{"formula": "Mg3 Mn2 Mo7 N14 O1 Zn3", "sg": "P3m1, #156", "xc": "Boltzmann equation in r²SCAN", "remark": "without scattering by electrons or spins", "isotropic average of the lattice thermal conductivity at 300 K at the r2SCAN level [W/m-K]": 15.3}
{"formula": "YPaO4", "sg": "I41/amd", "case": "temperature: 300", "xc": "Boltzmann equation in r²SCAN", "isotropic average of the lattice thermal conductivity at 300 K at the r2SCAN level [W/m-K]": 9.3, "worst-direction phonon thermal conductivity kph at 300 K (Boltzmann transport, r2SCAN) [W/m-K]": 9.17, "lattice thermal conductivity anisotropy ratio κ_max/κ_min at 300 K (BTE, r2SCAN)": 1.05, "average relative linewidth ⟨Γ/ω⟩ at 300 K from the r2SCAN phonon Boltzmann equation [%]": 2.45, "relative coherence contribution to the lattice thermal conductivity at 300 K (BTE, r2SCAN) [%]": 9.38}
{"formula": "B6 Ba6 La1 O18 Y1", "sg": "R-3, #148", "case": "temperature: 300", "xc": "Boltzmann equation in r²SCAN", "isotropic average of the lattice thermal conductivity at 300 K at the r2SCAN level [W/m-K]": 1.32, "worst-direction phonon thermal conductivity kph at 300 K (Boltzmann transport, r2SCAN) [W/m-K]": 1.27, "lattice thermal conductivity anisotropy ratio κ_max/κ_min at 300 K (BTE, r2SCAN)": 1.13, "average relative linewidth ⟨Γ/ω⟩ at 300 K from the r2SCAN phonon Boltzmann equation [%]": 3.84, "relative coherence contribution to the lattice thermal conductivity at 300 K (BTE, r2SCAN) [%]": 25.55}
{"formula": "Ca1 Hf1 Ni2 Sb2", "sg": "I-42d, #122", "case": "temperature: 300", "xc": "Boltzmann equation in r²SCAN", "isotropic average of the lattice thermal conductivity at 300 K at the r2SCAN level [W/m-K]": 4.5, "worst-direction phonon thermal conductivity kph at 300 K (Boltzmann transport, r2SCAN) [W/m-K]": 4.36, "lattice thermal conductivity anisotropy ratio κ_max/κ_min at 300 K (BTE, r2SCAN)": 1.04, "average relative linewidth ⟨Γ/ω⟩ at 300 K from the r2SCAN phonon Boltzmann equation [%]": 0.84, "relative coherence contribution to the lattice thermal conductivity at 300 K (BTE, r2SCAN) [%]": 3.89}
{"formula": "La1 O4 Ta1", "sg": "P21/c, #14", "case": "temperature: 300", "xc": "Boltzmann equation in r²SCAN", "isotropic average of the lattice thermal conductivity at 300 K at the r2SCAN level [W/m-K]": 2.13, "lattice thermal conductivity anisotropy ratio κ_max/κ_min at 300 K (BTE, r2SCAN)": 1.74, "mean phonon Γ/ω (r2SCAN, 300 K) [%]": 2.9, "relative coherence contribution to the lattice thermal conductivity at 300 K (BTE, r2SCAN) [%]": 35.97}
{"formula": "ordered Mg0.25Zn0.75Se", "sg": "P-43m, #215", "case": "temperature: 300", "xc": "Boltzmann equation in r²SCAN", "isotropic average of the lattice thermal conductivity at 300 K at the r2SCAN level [W/m-K]": 13.2, "worst-direction phonon thermal conductivity kph at 300 K (Boltzmann transport, r2SCAN) [W/m-K]": 13.23, "lattice thermal conductivity anisotropy ratio κ_max/κ_min at 300 K (BTE, r2SCAN)": 1.00, "average relative linewidth ⟨Γ/ω⟩ at 300 K from the r2SCAN phonon Boltzmann equation [%]": 0.78, "relative coherence contribution to the lattice thermal conductivity at 300 K (BTE, r2SCAN) [%]": 1.57}
{"formula": "anatase-type SnO2", "case": "temperature: 300", "xc": "Boltzmann equation in r²SCAN", "isotropic average of the lattice thermal conductivity at 300 K at the r2SCAN level [W/m-K]": 24.4, "worst-direction phonon thermal conductivity kph at 300 K (Boltzmann transport, r2SCAN) [W/m-K]": 17.97, "lattice thermal conductivity anisotropy ratio κ_max/κ_min at 300 K (BTE, r2SCAN)": 1.53, "average relative linewidth ⟨Γ/ω⟩ at 300 K from the r2SCAN phonon Boltzmann equation [%]": 0.99, "relative coherence contribution to the lattice thermal conductivity at 300 K (BTE, r2SCAN) [%]": 1.13, "experiment": "SnO2 (P42/mnm): thermal conductivity = 30.4 W/(m K) (328 K)"}
{"formula": "Al1 Os1 Ta1 Zn1", "sg": "F-43m, #216", "case": "temperature: 300", "xc": "Boltzmann equation in r²SCAN", "isotropic average of the lattice thermal conductivity at 300 K at the r2SCAN level [W/m-K]": 5.7, "worst-direction phonon thermal conductivity kph at 300 K (Boltzmann transport, r2SCAN) [W/m-K]": 5.67, "lattice thermal conductivity anisotropy ratio κ_max/κ_min at 300 K (BTE, r2SCAN)": 1.00, "average relative linewidth ⟨Γ/ω⟩ at 300 K from the r2SCAN phonon Boltzmann equation [%]": 1.60, "relative coherence contribution to the lattice thermal conductivity at 300 K (BTE, r2SCAN) [%]": 4.81}
{"formula": "Bi1 O4 Sc1", "sg": "Cmmm, #65", "case": "temperature: 300", "xc": "Boltzmann equation in r²SCAN", "isotropic average of the lattice thermal conductivity at 300 K at the r2SCAN level [W/m-K]": 22.9, "worst-direction phonon thermal conductivity kph at 300 K (Boltzmann transport, r2SCAN) [W/m-K]": 15.41, "lattice thermal conductivity anisotropy ratio κ_max/κ_min at 300 K (BTE, r2SCAN)": 2.17, "average relative linewidth ⟨Γ/ω⟩ at 300 K from the r2SCAN phonon Boltzmann equation [%]": 1.31, "relative coherence contribution to the lattice thermal conductivity at 300 K (BTE, r2SCAN) [%]": 1.02}
{"formula": "Mg1 O12 Sc6 Si1", "sg": "R-3, #148", "case": "temperature: 300", "xc": "Boltzmann equation in r²SCAN", "isotropic average of the lattice thermal conductivity at 300 K at the r2SCAN level [W/m-K]": 16.8, "worst-direction phonon thermal conductivity kph at 300 K (Boltzmann transport, r2SCAN) [W/m-K]": 16.75, "lattice thermal conductivity anisotropy ratio κ_max/κ_min at 300 K (BTE, r2SCAN)": 1.01, "average relative linewidth ⟨Γ/ω⟩ at 300 K from the r2SCAN phonon Boltzmann equation [%]": 1.05, "relative coherence contribution to the lattice thermal conductivity at 300 K (BTE, r2SCAN) [%]": 4.24}
{"formula": "Pt1 Se1 Sn1", "sg": "Pca21, #29", "case": "temperature: 300", "xc": "Boltzmann equation in r²SCAN", "isotropic average of the lattice thermal conductivity at 300 K at the r2SCAN level [W/m-K]": 9.9, "worst-direction phonon thermal conductivity kph at 300 K (Boltzmann transport, r2SCAN) [W/m-K]": 8.64, "lattice thermal conductivity anisotropy ratio κ_max/κ_min at 300 K (BTE, r2SCAN)": 1.27, "average relative linewidth ⟨Γ/ω⟩ at 300 K from the r2SCAN phonon Boltzmann equation [%]": 0.43, "relative coherence contribution to the lattice thermal conductivity at 300 K (BTE, r2SCAN) [%]": 0.77}
{"formula": "Gd2MgSiO6", "sg": "P21/c", "case": "temperature: 300", "xc": "Boltzmann equation in r²SCAN", "remark": "without scattering by spins", "isotropic average of the lattice thermal conductivity at 300 K at the r2SCAN level [W/m-K]": 7.8, "worst-direction phonon thermal conductivity kph at 300 K (Boltzmann transport, r2SCAN) [W/m-K]": 6.48, "lattice thermal conductivity anisotropy ratio κ_max/κ_min at 300 K (BTE, r2SCAN)": 1.35}
{"formula": "CsSrAsO3", "sg": "P213", "case": "temperature: 300", "xc": "Boltzmann equation in r²SCAN", "isotropic average of the lattice thermal conductivity at 300 K at the r2SCAN level [W/m-K]": 0.65, "worst-direction phonon thermal conductivity kph at 300 K (Boltzmann transport, r2SCAN) [W/m-K]": 0.65, "lattice thermal conductivity anisotropy ratio κ_max/κ_min at 300 K (BTE, r2SCAN)": 1.00, "average relative linewidth ⟨Γ/ω⟩ at 300 K from the r2SCAN phonon Boltzmann equation [%]": 5.25, "relative coherence contribution to the lattice thermal conductivity at 300 K (BTE, r2SCAN) [%]": 27.90}
{"formula": "rhombohedral YOF", "sg": "R-3m", "case": "temperature: 300", "xc": "Boltzmann equation in r²SCAN", "isotropic average of the lattice thermal conductivity at 300 K at the r2SCAN level [W/m-K]": 7.6, "worst-direction phonon thermal conductivity kph at 300 K (Boltzmann transport, r2SCAN) [W/m-K]": 5.84, "lattice thermal conductivity anisotropy ratio κ_max/κ_min at 300 K (BTE, r2SCAN)": 1.44, "average relative linewidth ⟨Γ/ω⟩ at 300 K from the r2SCAN phonon Boltzmann equation [%]": 2.60, "relative coherence contribution to the lattice thermal conductivity at 300 K (BTE, r2SCAN) [%]": 5.00}
{"formula": "Ca1 Pd6 Sb6 Sr2 Ti3", "sg": "Fdd2, #43", "case": "temperature: 300", "xc": "Boltzmann equation in r²SCAN", "isotropic average of the lattice thermal conductivity at 300 K at the r2SCAN level [W/m-K]": 1.53, "worst-direction phonon thermal conductivity kph at 300 K (Boltzmann transport, r2SCAN) [W/m-K]": 1.41, "lattice thermal conductivity anisotropy ratio κ_max/κ_min at 300 K (BTE, r2SCAN)": 1.16, "average relative linewidth ⟨Γ/ω⟩ at 300 K from the r2SCAN phonon Boltzmann equation [%]": 1.40}
{"formula": "In2 N7 P3", "sg": "P-421m, #113", "case": "temperature: 300", "xc": "Boltzmann equation in r²SCAN", "isotropic average of the lattice thermal conductivity at 300 K at the r2SCAN level [W/m-K]": 2.5, "worst-direction phonon thermal conductivity kph at 300 K (Boltzmann transport, r2SCAN) [W/m-K]": 1.49, "lattice thermal conductivity anisotropy ratio κ_max/κ_min at 300 K (BTE, r2SCAN)": 2.02, "average relative linewidth ⟨Γ/ω⟩ at 300 K from the r2SCAN phonon Boltzmann equation [%]": 3.86, "relative coherence contribution to the lattice thermal conductivity at 300 K (BTE, r2SCAN) [%]": 30.01}
{"formula": "zincblende ZnO", "case": "temperature: 300", "xc": "Boltzmann equation in r²SCAN", "isotropic average of the lattice thermal conductivity at 300 K at the r2SCAN level [W/m-K]": 52.9, "worst-direction phonon thermal conductivity kph at 300 K (Boltzmann transport, r2SCAN) [W/m-K]": 52.95, "lattice thermal conductivity anisotropy ratio κ_max/κ_min at 300 K (BTE, r2SCAN)": 1.00, "average relative linewidth ⟨Γ/ω⟩ at 300 K from the r2SCAN phonon Boltzmann equation [%]": 0.72, "relative coherence contribution to the lattice thermal conductivity at 300 K (BTE, r2SCAN) [%]": 0.50, "experiment": "ZnO (wurtzite, P63mc): thermal conductivity = 60 W/(m K) (300 K)"}
{"formula": "N2 Sn1 Zn1", "sg": "P-4m2, #115", "case": "temperature: 300", "xc": "Boltzmann equation in r²SCAN", "isotropic average of the lattice thermal conductivity at 300 K at the r2SCAN level [W/m-K]": 61.1, "worst-direction phonon thermal conductivity kph at 300 K (Boltzmann transport, r2SCAN) [W/m-K]": 51.32, "lattice thermal conductivity anisotropy ratio κ_max/κ_min at 300 K (BTE, r2SCAN)": 1.28, "average relative linewidth ⟨Γ/ω⟩ at 300 K from the r2SCAN phonon Boltzmann equation [%]": 0.37, "relative coherence contribution to the lattice thermal conductivity at 300 K (BTE, r2SCAN) [%]": 0.15}
{"formula": "Al1 O4 Sb1", "sg": "Cmmm, #65", "case": "temperature: 300", "xc": "Boltzmann equation in r²SCAN", "isotropic average of the lattice thermal conductivity at 300 K at the r2SCAN level [W/m-K]": 43.9, "worst-direction phonon thermal conductivity kph at 300 K (Boltzmann transport, r2SCAN) [W/m-K]": 27.71, "lattice thermal conductivity anisotropy ratio κ_max/κ_min at 300 K (BTE, r2SCAN)": 2.11, "average relative linewidth ⟨Γ/ω⟩ at 300 K from the r2SCAN phonon Boltzmann equation [%]": 0.76, "relative coherence contribution to the lattice thermal conductivity at 300 K (BTE, r2SCAN) [%]": 0.62}
{"formula": "O6 Rh3 Sm1", "sg": "C2/m, #12", "case": "temperature: 300", "xc": "Boltzmann equation in r²SCAN", "isotropic average of the lattice thermal conductivity at 300 K at the r2SCAN level [W/m-K]": 18.0, "worst-direction phonon thermal conductivity kph at 300 K (Boltzmann transport, r2SCAN) [W/m-K]": 6.96, "lattice thermal conductivity anisotropy ratio κ_max/κ_min at 300 K (BTE, r2SCAN)": 3.95, "average relative linewidth ⟨Γ/ω⟩ at 300 K from the r2SCAN phonon Boltzmann equation [%]": 0.80, "relative coherence contribution to the lattice thermal conductivity at 300 K (BTE, r2SCAN) [%]": 1.68}
{"formula": "Ac1 H1 O1", "sg": "F-43m, #216", "case": "temperature: 300", "xc": "Boltzmann equation in r²SCAN", "isotropic average of the lattice thermal conductivity at 300 K at the r2SCAN level [W/m-K]": 22.6, "worst-direction phonon thermal conductivity kph at 300 K (Boltzmann transport, r2SCAN) [W/m-K]": 22.64, "lattice thermal conductivity anisotropy ratio κ_max/κ_min at 300 K (BTE, r2SCAN)": 1.00, "average relative linewidth ⟨Γ/ω⟩ at 300 K from the r2SCAN phonon Boltzmann equation [%]": 2.09, "relative coherence contribution to the lattice thermal conductivity at 300 K (BTE, r2SCAN) [%]": 0.48}
{"formula": "LiAl2PN4", "sg": "Pmn21", "case": "temperature: 300", "xc": "Boltzmann equation in r²SCAN", "isotropic average of the lattice thermal conductivity at 300 K at the r2SCAN level [W/m-K]": 78.4, "worst-direction phonon thermal conductivity kph at 300 K (Boltzmann transport, r2SCAN) [W/m-K]": 73.96, "lattice thermal conductivity anisotropy ratio κ_max/κ_min at 300 K (BTE, r2SCAN)": 1.10, "average relative linewidth ⟨Γ/ω⟩ at 300 K from the r2SCAN phonon Boltzmann equation [%]": 0.29, "relative coherence contribution to the lattice thermal conductivity at 300 K (BTE, r2SCAN) [%]": 0.33}
{"formula": "O4 Pb3 Tl2", "sg": "C2/c, #15", "case": "temperature: 300", "xc": "Boltzmann equation in r²SCAN", "isotropic average of the lattice thermal conductivity at 300 K at the r2SCAN level [W/m-K]": 0.88, "worst-direction phonon thermal conductivity kph at 300 K (Boltzmann transport, r2SCAN) [W/m-K]": 0.50, "lattice thermal conductivity anisotropy ratio κ_max/κ_min at 300 K (BTE, r2SCAN)": 2.52, "average relative linewidth ⟨Γ/ω⟩ at 300 K from the r2SCAN phonon Boltzmann equation [%]": 6.13, "relative coherence contribution to the lattice thermal conductivity at 300 K (BTE, r2SCAN) [%]": 27.41}
{"formula": "HfWCo2Si2", "sg": "P-4m2", "case": "temperature: 300", "xc": "Boltzmann equation in r²SCAN", "isotropic average of the lattice thermal conductivity at 300 K at the r2SCAN level [W/m-K]": 22.7, "worst-direction phonon thermal conductivity kph at 300 K (Boltzmann transport, r2SCAN) [W/m-K]": 20.27, "lattice thermal conductivity anisotropy ratio κ_max/κ_min at 300 K (BTE, r2SCAN)": 1.18, "average relative linewidth ⟨Γ/ω⟩ at 300 K from the r2SCAN phonon Boltzmann equation [%]": 0.41, "relative coherence contribution to the lattice thermal conductivity at 300 K (BTE, r2SCAN) [%]": 0.30}
{"formula": "OsAs2P2", "sg": "P21/c", "case": "temperature: 300", "xc": "Boltzmann equation in r²SCAN", "isotropic average of the lattice thermal conductivity at 300 K at the r2SCAN level [W/m-K]": 25.7, "worst-direction phonon thermal conductivity kph at 300 K (Boltzmann transport, r2SCAN) [W/m-K]": 23.75, "lattice thermal conductivity anisotropy ratio κ_max/κ_min at 300 K (BTE, r2SCAN)": 1.16, "average relative linewidth ⟨Γ/ω⟩ at 300 K from the r2SCAN phonon Boltzmann equation [%]": 0.36, "relative coherence contribution to the lattice thermal conductivity at 300 K (BTE, r2SCAN) [%]": 0.28}
{"formula": "ZrRhAs", "sg": "F-43m", "case": "temperature: 300", "xc": "Boltzmann equation in r²SCAN", "isotropic average of the lattice thermal conductivity at 300 K at the r2SCAN level [W/m-K]": 23.2, "worst-direction phonon thermal conductivity kph at 300 K (Boltzmann transport, r2SCAN) [W/m-K]": 23.16, "lattice thermal conductivity anisotropy ratio κ_max/κ_min at 300 K (BTE, r2SCAN)": 1.00, "average relative linewidth ⟨Γ/ω⟩ at 300 K from the r2SCAN phonon Boltzmann equation [%]": 0.31, "relative coherence contribution to the lattice thermal conductivity at 300 K (BTE, r2SCAN) [%]": 0.37}
{"formula": "Ac2 O3", "sg": "Cmcm, #63", "case": "temperature: 300", "xc": "Boltzmann equation in r²SCAN", "isotropic average of the lattice thermal conductivity at 300 K at the r2SCAN level [W/m-K]": 2.64, "worst-direction phonon thermal conductivity kph at 300 K (Boltzmann transport, r2SCAN) [W/m-K]": 1.95, "lattice thermal conductivity anisotropy ratio κ_max/κ_min at 300 K (BTE, r2SCAN)": 1.81, "average relative linewidth ⟨Γ/ω⟩ at 300 K from the r2SCAN phonon Boltzmann equation [%]": 3.69, "relative coherence contribution to the lattice thermal conductivity at 300 K (BTE, r2SCAN) [%]": 12.68}
{"formula": "Al1 Hf6 N3 O9", "sg": "R3, #146", "case": "temperature: 300", "xc": "Boltzmann equation in r²SCAN", "isotropic average of the lattice thermal conductivity at 300 K at the r2SCAN level [W/m-K]": 3.7, "worst-direction phonon thermal conductivity kph at 300 K (Boltzmann transport, r2SCAN) [W/m-K]": 2.99, "lattice thermal conductivity anisotropy ratio κ_max/κ_min at 300 K (BTE, r2SCAN)": 1.72, "mean phonon Γ/ω (r2SCAN, 300 K) [%]": 2.6, "relative coherence contribution to the lattice thermal conductivity at 300 K (BTE, r2SCAN) [%]": 14.38}
{"formula": "Al1 As1", "sg": "P63mc, #186", "case": "temperature: 300", "xc": "Boltzmann equation in r²SCAN", "isotropic average of the lattice thermal conductivity at 300 K at the r2SCAN level [W/m-K]": 77.2, "worst-direction phonon thermal conductivity kph at 300 K (Boltzmann transport, r2SCAN) [W/m-K]": 68.09, "lattice thermal conductivity anisotropy ratio κ_max/κ_min at 300 K (BTE, r2SCAN)": 1.20, "average relative linewidth ⟨Γ/ω⟩ at 300 K from the r2SCAN phonon Boltzmann equation [%]": 0.28, "relative coherence contribution to the lattice thermal conductivity at 300 K (BTE, r2SCAN) [%]": 0.12, "experiment": "Al1 As1 (sphalerite, F-43m): thermal conductivity = 84 W/(m K) (300 K)"}
{"formula": "Se1 Zn1", "case": "temperature: 300", "xc": "Boltzmann equation in r²SCAN", "isotropic average of the lattice thermal conductivity at 300 K at the r2SCAN level [W/m-K]": 19.7, "worst-direction phonon thermal conductivity kph at 300 K (Boltzmann transport, r2SCAN) [W/m-K]": 19.70, "lattice thermal conductivity anisotropy ratio κ_max/κ_min at 300 K (BTE, r2SCAN)": 1.00, "average relative linewidth ⟨Γ/ω⟩ at 300 K from the r2SCAN phonon Boltzmann equation [%]": 0.96, "relative coherence contribution to the lattice thermal conductivity at 300 K (BTE, r2SCAN) [%]": 0.89, "experiment": "thermal conductivity = 18 W/(m K) (cubic, single crystal)"}
{"formula": "Al2GeSe", "sg": "I-42d", "case": "temperature: 300", "xc": "Boltzmann equation in r²SCAN", "isotropic average of the lattice thermal conductivity at 300 K at the r2SCAN level [W/m-K]": 22.6, "worst-direction phonon thermal conductivity kph at 300 K (Boltzmann transport, r2SCAN) [W/m-K]": 21.68, "lattice thermal conductivity anisotropy ratio κ_max/κ_min at 300 K (BTE, r2SCAN)": 1.06, "average relative linewidth ⟨Γ/ω⟩ at 300 K from the r2SCAN phonon Boltzmann equation [%]": 0.80, "relative coherence contribution to the lattice thermal conductivity at 300 K (BTE, r2SCAN) [%]": 1.00}
{"formula": "cubic ZnO2", "case": "temperature: 300", "xc": "Boltzmann equation in r²SCAN", "isotropic average of the lattice thermal conductivity at 300 K at the r2SCAN level [W/m-K]": 12.8, "worst-direction phonon thermal conductivity kph at 300 K (Boltzmann transport, r2SCAN) [W/m-K]": 12.83, "lattice thermal conductivity anisotropy ratio κ_max/κ_min at 300 K (BTE, r2SCAN)": 1.00, "average relative linewidth ⟨Γ/ω⟩ at 300 K from the r2SCAN phonon Boltzmann equation [%]": 2.34, "relative coherence contribution to the lattice thermal conductivity at 300 K (BTE, r2SCAN) [%]": 3.50}